First-principles data

BaZrO3 (perovskite, 8 f.u. cell, 1 Ca in place of Ba), at equilibrium lattice parameters / HSE06 on r²SCAN+rVV10 geometries (remark: not checked against measurements) / total energy relative to the perovskite end members (0.875 BaZrO3 + 0.125 CaZrO3): 92.0 meV per formula unit